According to transition-state theory on rev-vdW-DF2//r2SCAN+rVV10, the reaction Ru(PhEt)(Et-chd) → Ru(PhEt)* + Et-chd* (Ru(PhEt)(Et-chd) = (1-ethyl-1,4-cyclohexadiene)(ethylbenzene)ruthenium) at a full inhibitor layer of aniline (bound by aniline → C6H6N* + ½ H2; 4.5 per nm²), less one molecule per cell, on TiN(100) (clean surface) (1.78 nm² supercell, gas pressure 10 Pa) (remark: not checked against measurements; a by-product's leaving isn't counted; a higher saddle may lie on the way; from a constrained structure, not a true saddle; its electronic state is in doubt; with estimated vibrations) has a log10 of net reaction events per site per second at 150 °C, disregarding competing reactions of -25.1, a log10 of net reaction events per site per second at 250 °C, disregarding competing reactions of -20.6 and a log10 of net reaction events per site per second at 350 °C, disregarding competing reactions of -17.5.

According to transition-state theory on r2SCAN+rVV10, the reaction N-H* + Ru(tmm)(CO)3 → N-Ru(CO)3(tmm·H)* (Ru(tmm)(CO)3 = tricarbonyl(trimethylenemethane)ruthenium) at a full inhibitor layer of 2,2,6,6-tetramethyl-3,5-heptanedione (enol) (bound by Hthd + NH2* → C11H19O2* + NH3; 1.7 per nm²), less one molecule per cell, on amorphous Si3N4 with 4.3 NH2 and 4.3 NH per nm² (1.16 nm² cell, gas at 10 Pa) (remark: not checked against measurements; from a constrained structure, not a true saddle; its edge-sharing tetrahedra may be unusually reactive; one patch of a glass that a learned potential made; the product can fall back, so it assumes a further step that takes 1 s; the reference layer relaxed to a lower form; the slab has a lower form; the true top may be higher; with estimated vibrations) has a log10 of net reaction events per site per second at 150 °C, disregarding competing reactions of -12.2, a log10 of net reaction events per site per second at 250 °C, disregarding competing reactions of -12.4 and a log10 of net reaction events per site per second at 350 °C, disregarding competing reactions of -12.6.

According to transition-state theory on rev-vdW-DF2//r2SCAN+rVV10, the reaction EtI → I* + C2H5* (EtI = iodoethane) on pristine Ru(0001) (1.01 nm² supercell, gas pressure 10 Pa) (remark: this method missed its lab check on sticking probabilities; its electronic state is in doubt; with estimated vibrations) has a log10 of net reaction events per site per second at 150 °C, disregarding competing reactions of 4.3, a log10 of net reaction events per site per second at 250 °C, disregarding competing reactions of 4.3, a log10 of net reaction events per site per second at 350 °C, disregarding competing reactions of 4.2 and a log10 of net reaction events per site per second at 450 °C, disregarding competing reactions of 4.2.

At the transition-state theory on r2SCAN+rVV10 level, the reaction Ru(EtCp)2 → C14H17Ru* + H* (by C-H scission; Ru(EtCp)2 = bis(ethylcyclopentadienyl)ruthenium) at a full inhibitor layer of hexanethiol (bound by HexSH → C6H13S* + ½ H2; 6.1 per nm²) on pristine Cu(111) (1.48 nm² supercell, gas pressure 10 Pa) (remark: not checked against measurements; a surface atom is drawn up, over an unknown barrier; from a constrained structure, not a true saddle; the final products' energy is unknown; with estimated vibrations) shows a log10 of net reaction events per site per second at 150 °C, disregarding competing reactions of -67.0, a log10 of net reaction events per site per second at 250 °C, disregarding competing reactions of -54.3 and a log10 of net reaction events per site per second at 350 °C, disregarding competing reactions of -45.7.

According to transition-state theory on rev-vdW-DF2//r2SCAN+rVV10, the reaction MoO2Cl2 → MoOCl2* + O* at a full inhibitor layer of acetic acid (bound by AcOH → C2H3O* + O* + ½ H2; 3.9 per nm²) on pristine Mo(110) (1.54 nm² supercell, gas pressure 10 Pa) (remark: not checked against measurements; its electronic state is in doubt; the product can fall back, so it assumes a further step that takes 1 s; with estimated vibrations) has a log10 of net reaction events per site per second at 250 °C, disregarding competing reactions of 3.9, a log10 of net reaction events per site per second at 400 °C, disregarding competing reactions of 1.2 and a log10 of net reaction events per site per second at 550 °C, disregarding competing reactions of -1.6.

According to transition-state theory on optB88-vdW//r2SCAN+rVV10, the reaction C6H11O* + H2 → C6H12O + H* at a full inhibitor layer of 3-hexyne (bound by hexyne + H* → C6H11*; 3.0 per nm²) on monoclinic ZrO$_{2}$(-111), hydroxylated (4.5 bridging OH per nm²) (1.33 nm² supercell, gas pressure 10 Pa) (remark: r2SCAN+rVV10 missed its lab check on layers' densities and losses; a higher saddle may lie on the way) has a log10 of net reaction events per site per second at 150 °C, disregarding competing reactions of -18.7, a log10 of net reaction events per site per second at 250 °C, disregarding competing reactions of -13.4, a log10 of net reaction events per site per second at 350 °C, disregarding competing reactions of -9.9 and a log10 of net reaction events per site per second at 450 °C, disregarding competing reactions of -7.6.

At the transition-state theory on rev-vdW-DF2//r2SCAN+rVV10 level, the reaction AsH3 → AsH2* + H* (with the H going to the surface's O, opening one of the surface's Si-O bonds) on methylated a-SiO$_{2}$ (SiOCH model) with 2.8 Si-CH$_{3}$ and 1.4 OH per nm² (1.45 nm² supercell, gas pressure 10 Pa) (remark: this method missed its lab check on sticking probabilities; a lower path may exist; one patch of a glass that a learned potential made; the product can fall back, so it assumes a further step that takes 1 s; the slab may have a lower form; with estimated vibrations) shows a log10 of net reaction events per site per second at 150 °C, disregarding competing reactions of -30.6, a log10 of net reaction events per site per second at 250 °C, disregarding competing reactions of -27.3, a log10 of net reaction events per site per second at 350 °C, disregarding competing reactions of -25.1 and a log10 of net reaction events per site per second at 450 °C, disregarding competing reactions of -23.5.

According to transition-state theory on optB88-vdW//r2SCAN+rVV10, the reaction [C2H5O]* + MoCl5 → Cl* + [C2H5O]MoCl4 at a full inhibitor layer of ethanol (bound by EtOH + OH* → C2H5O* + H2O; 5.4 per nm²), less one molecule per cell, on amorphous Al2O3 with 7.2 OH per nm² (1.11 nm² cell, gas at 10 Pa) (remark: not checked against measurements; in the adsorbed product the ligand only bridges to the surface; no saddle was found; one patch of a glass that a learned potential made; the products lie above the transition state; the slab has a lower form; with estimated vibrations) has a log10 of net reaction events per site per second at 250 °C, disregarding competing reactions of 1.8, a log10 of net reaction events per site per second at 400 °C, disregarding competing reactions of 2.6 and a log10 of net reaction events per site per second at 550 °C, disregarding competing reactions of 2.9.

At the transition-state theory on r2SCAN+rVV10 level, the reaction O-H* + Mo(PhEt)2 → O-Mo(PhEt)(PhEt·H)* (Mo(PhEt)2 = bis(ethylbenzene)molybdenum) on a-TiO$_{2}$ with a surface OH coverage of 4.1 per nm² (1.46 nm² supercell, gas pressure 10 Pa) (remark: this method missed its lab check on sticking probabilities; a lower path may exist; a spin crossing wasn't calculated; a structure isn't fully relaxed; an electron probably moves on adsorption; its electronic state is in doubt; one patch of a glass that a learned potential made; the adsorbed molecule is an ion; the path was followed in a higher electronic state; the product can fall back, so it assumes a further step that takes 1 s) shows a log10 of net reaction events per site per second at 150 °C, disregarding competing reactions of -5.4, a log10 of net reaction events per site per second at 250 °C, disregarding competing reactions of -4.6, a log10 of net reaction events per site per second at 350 °C, disregarding competing reactions of -5.6 and a log10 of net reaction events per site per second at 450 °C, disregarding competing reactions of -7.0.

According to transition-state theory on ωB97M-V//r2SCAN+rVV10, the reaction O-H* + HfCp(NMe2)3 → O-Hf(C5H5)(NMe2)2* + HNMe2 (HfCp(NMe2)3 = (cyclopentadienyl)tris(dimethylamido)hafnium) at a full inhibitor layer of butanoic acid (bound by nPrCOOH + OH* → C4H7O2* + H2O; 5.0 per nm²) on a-HfO$_{2}$ with a surface OH coverage of 6.7 per nm² (1.19 nm² supercell, gas pressure 10 Pa) (remark: not checked against measurements; from a constrained structure, not a true saddle; one patch of a glass that a learned potential made; the final products' energy is unknown; with estimated vibrations) has a log10 of net reaction events per site per second at 150 °C, disregarding competing reactions of -98.4, a log10 of net reaction events per site per second at 250 °C, disregarding competing reactions of -80.9 and a log10 of net reaction events per site per second at 350 °C, disregarding competing reactions of -69.1.

According to transition-state theory on r2SCAN+rVV10, the reaction O-H* + HfCp2Me2 → O-Hf(C5H5)Me2* + CpH (HfCp2Me2 = bis(cyclopentadienyl)dimethylhafnium) on OH-terminated a-WO$_{3}$ (4.1 OH/nm²) as a model for tungsten native oxide (1.46 nm² supercell, gas pressure 10 Pa) (remark: this method missed its lab check on sticking probabilities; a higher saddle may lie on the way; an unconfirmed saddle; one patch of a glass that a learned potential made; with estimated vibrations) has a log10 of net reaction events per site per second at 150 °C, disregarding competing reactions of -5.5, a log10 of net reaction events per site per second at 250 °C, disregarding competing reactions of -4.8, a log10 of net reaction events per site per second at 350 °C, disregarding competing reactions of -4.4 and a log10 of net reaction events per site per second at 450 °C, disregarding competing reactions of -4.0.

According to transition-state theory on rev-vdW-DF2//r2SCAN+rVV10, the reaction HfCp(NMe2)3 → C11H22HfN3* + H* (by C-H scission; HfCp(NMe2)3 = (cyclopentadienyl)tris(dimethylamido)hafnium) at a full inhibitor layer of methanethiol (bound by MeSH → CH3S* + ½ H2; 8.1 per nm²), less one molecule per cell, on pristine W(110) (1.48 nm² supercell, gas pressure 10 Pa) (remark: not checked against measurements; a product has no bond to the surface, and might desorb; an unconfirmed saddle; assumes that the H is carried off; its electronic state is in doubt; the reference layer relaxed to a lower form; with estimated vibrations) has a log10 of net reaction events per site per second at 150 °C, disregarding competing reactions of -27.2, a log10 of net reaction events per site per second at 250 °C, disregarding competing reactions of -23.3 and a log10 of net reaction events per site per second at 350 °C, disregarding competing reactions of -20.7.

At the transition-state theory on rev-vdW-DF2//r2SCAN+rVV10 level, the reaction Ru(tmm)(CO)3 → Ru(tmm)(CO)2* + CO (Ru(tmm)(CO)3 = tricarbonyl(trimethylenemethane)ruthenium) at a full inhibitor layer of 3-hexyne (bound by hexyne + H* → C6H11*; 2.8 per nm²) on Cu2O(100) with 5.6 bridging OH per nm² (a model of copper's native oxide) (1.43 nm² cell, gas at 10 Pa) (remark: not checked against measurements; a higher saddle may lie on the way; an unconfirmed saddle; the separated products may be too high; with estimated vibrations) shows a log10 of net reaction events per site per second at 150 °C, disregarding competing reactions of -30.8, a log10 of net reaction events per site per second at 250 °C, disregarding competing reactions of -25.1 and a log10 of net reaction events per site per second at 350 °C, disregarding competing reactions of -21.3.

According to transition-state theory on rev-vdW-DF2//r2SCAN+rVV10, the reaction Ru(tmm)(CO)3 → Ru(tmm)(CO)2* + CO* (Ru(tmm)(CO)3 = tricarbonyl(trimethylenemethane)ruthenium) at a full inhibitor layer of butanethiol (bound by BuSH → C4H9S* + ½ H2; 6.1 per nm²) on pristine Co(0001) (1.47 nm² supercell, gas pressure 10 Pa) (remark: not checked against measurements; from a constrained structure, not a true saddle; other bonds change too; the final products' energy is unknown; the inhibitors move aside, over an unknown barrier; the top may be a constrained point on the way into the layer; with estimated vibrations) has a log10 of net reaction events per site per second at 150 °C, disregarding competing reactions of -80.3, a log10 of net reaction events per site per second at 250 °C, disregarding competing reactions of -65.2 and a log10 of net reaction events per site per second at 350 °C, disregarding competing reactions of -54.9.